First-principles data

## Mo(110) (clean surface), reaction MoO2(acac)2 → C10H13MoO6* + H* (by C-H scission; MoO2(acac)2 = bis(acetylacetonato)dioxomolybdenum) at a full inhibitor layer of bis(dimethylamino)dimethylsilane (bound by SiMe2(NMe2)2 → SiC6H17N2* + ½ H2; 2.0 per nm²), simulation cell cross-section 1.54 nm²
r²SCAN+rVV10 results
remark: not checked against measurements; a product has no bond to the surface, and might desorb; the inhibitors move aside, over an unknown barrier
reaction energy from the separated reactants to the adsorbed products: -1.10 eV

## a-SiO2 slab with 4.1 surface OH per nm², reaction O-H* + HfCpCl3 → O-HfCl3* + CpH (HfCpCl3 = trichloro(cyclopentadienyl)hafnium) at a full inhibitor layer of bis(dimethylamino)dimethylsilane (bound by SiMe2(NMe2)2 + H* → SiC4H12N* + C2H7N; 2.1 per nm²), simulation cell cross-section 1.45 nm²
optB88-vdW//r²SCAN+rVV10 results
remark: not checked against measurements; one patch of a glass that a learned potential made; the slab has a lower form
reaction energy from the separated reactants to the adsorbed products: -0.03 eV

## Zr2Al2O7 (amorphous), reaction Al-O + H2O → Al-OH + H-O of one molecule with one Al-O bond, local environment of one typical 2.08 Å bond: 5 O around the attacked Al, 2 Al and 2 Zr around the departing O, with angles of 91°, 94° and 109° to the bond at the latter
PBE0-D3(BJ) on r²SCAN+rVV10 geometries results
remark: the same calculation in r2SCAN+rVV10 missed its lab check on reaction energies; a learned potential made the glass; other bonds change too; the search is unsure in glasses with a metal
Δ_rE relative to the infinitely separated molecule and glass, negative if exoergic: 0.62 eV

## Ru(0001) (clean surface), reaction RuO4 → RuO3* + O* at a full inhibitor layer of HCOOH (bound by HCOOH → CHO2* + ½ H2; 7.6 per nm²), less one molecule per cell,, simulation cell cross-section 1.57 nm²
r²SCAN+rVV10 results
remark: not checked against measurements; the inhibitors move aside, over an unknown barrier
reaction energy from the separated reactants to the adsorbed products: -2.34 eV

## a-InGaZnO4 slab with 6.9 surface OH per nm², reaction [C4H9S]* + HfCl4 → Cl* + [C4H9S]HfCl3 at a full inhibitor layer of butanethiol (bound by BuSH + OH* → C4H9S* + H2O; 5.2 per nm²), less one molecule per cell,, simulation cell cross-section 1.16 nm²
rev-vdW-DF2//r²SCAN+rVV10 results
remark: not checked against measurements; one patch of a glass that a learned potential made; the slab has a lower form
reaction energy to the fully separated products, referenced to the separated reactants: 0.61 eV

## Si(100)-(2×1) with H-Si-Si-H surface dimers (one H per dimer atom), reaction Si-H* + AcOH → Si-OAc* + H2 (AcOH = acetic acid), simulation cell cross-section 1.18 nm²
rev-vdW-DF2//r²SCAN+rVV10 results
remark: not checked against measurements
reaction energy from the separated reactants to the adsorbed products: -0.77 eV
reaction energy to the fully separated products, referenced to the separated reactants: -0.71 eV
desorption energy E_des of the gas-phase product: 0.06 eV

## reaction (Cp)* → CHCHCHCHCH* on Si-terminated NiSi2(111)
RPBE//rev-vdW-DF2 results
remark: not checked against measurements
reaction energy relative to isolated adsorbed species, without coadsorbate interactions: 0.52 eV

## reaction Ir(CH2CHCHCH2)(Cp)* + O* → Ir(CH2CHCHCH2)* + cyclo[CH(O)CHCHCHCH]* on Ir(211)
optB88-vdW//rev-vdW-DF2 results
remark: this method puts whole depositions too far uphill
reaction energy relative to isolated adsorbed species, without coadsorbate interactions: -0.97 eV

## elementary step C6H6* + O* → cyclo-CCHCHCHCHCH* + OH* over W(110)
RPBE//rev-vdW-DF2 results
remark: not checked against measurements
reaction energy relative to isolated adsorbed species, without coadsorbate interactions: 1.26 eV

## elementary step MoOBr3* + * → MoOBr2* + Br* on tetragonal MoSi2(112) with Si termination
optB88-vdW//rev-vdW-DF2 results
remark: this method puts whole depositions too far uphill
reaction energy relative to isolated adsorbed species, without coadsorbate interactions: -0.53 eV

## bond scission of adsorbed CCCHO that gives CCCO* and H* on rhodium (211)
r²SCAN+rVV10//rev-vdW-DF2 results
remark: not checked against measurements; the slab's lower magnetic state isn't used
reaction energy relative to isolated adsorbed species, without coadsorbate interactions: -0.44 eV

## otherwise clean (2×1)-Si(001) with a lone Sb atom right below the active site, reaction H* + H* → H2(g) (recombinative desorption) at neighbouring atoms of two dimers in one row (Si-H and Si-H), periodic surface cell, 2.36 nm²
r²SCAN+rVV10 results
remark: not checked against measurements
reaction energy including product desorption: 2.06 eV
ΔE(ads. products), pre-desorption reaction energy: 2.01 eV
desorption energy E_des (gaseous product): 0.05 eV

## beta-Si3N4 (0001) surface, 6.0 NH2/nm² + 6.0 NH/nm², reaction N-MoF5* + N2H4 → N-MoF4(NHNH2)* + HF (co-reactant's ligand exchange; following N-H* + MoF6 → N-MoF5* + HF; the grafted Mo is bonded to one N of the surface; one surface proton has also moved), periodic surface cell, 1.50 nm²
ωB97M-V//r²SCAN+rVV10 results
remark: not checked against measurements; its electronic state is in doubt
reaction energy with both reactants and products at infinite separation: 0.21 eV
E_rxn with the gaseous product still adsorbed, relative to the separated reactants: -0.54 eV
desorption energy E_des (gaseous product): 0.74 eV

## H-covered Ge(001)-2×1, reaction H(g) + H* → H2(g) (abstraction by a radical) at a surface Ge atom, 2.56 nm² cell
rev-vdW-DF2//r²SCAN+rVV10 results
remark: not checked against measurements
reaction energy with both reactants and products at infinite separation: -1.70 eV
E_rxn with the gaseous product still adsorbed, relative to the separated reactants: -1.73 eV
desorption energy E_des (gaseous product): 0.04 eV

## 2×1 reconstruction of the Si0.5Ge0.5 (100) surface terminated with one hydrogen per dimerized atom, reaction Ge-H* + GeH4 → Ge-GeH3* + H2, simulation cell cross-section 1.22 nm²
rev-vdW-DF2//r²SCAN+rVV10 results
remark: not checked against measurements; one random arrangement of the alloy
reaction energy from the separated reactants to the adsorbed products: -0.48 eV
reaction energy to the fully separated products, referenced to the separated reactants: -0.46 eV
desorption energy E_des of the gas-phase product: 0.02 eV

## P(CH3)3* fragmentation step giving P(CH3)2* + CH3* on an Cu(111) slab
RPBE//rev-vdW-DF2 results
remark: not checked against measurements
reaction energy relative to isolated adsorbed species, without coadsorbate interactions: 1.01 eV

## Ti(NH2)Br4(a) → TiBr4(a) + NH2(a), TiN(100), N/Ti termination
RPBE//rev-vdW-DF2 results
remark: this method puts whole depositions too far uphill
reaction energy relative to isolated adsorbed species, without coadsorbate interactions: -0.02 eV